{"formula": "orthorhombic Hf2Pd2LiAg", "sg": "Amm2, orthorhombic", "xc": "PBEsol", "bulk modulus B_0 [GPa]": 130}
{"formula": "half-Heusler MgPtSb", "sg": "F-43m, cubic", "xc": "r2SCAN", "bulk modulus B_0 [GPa]": 106}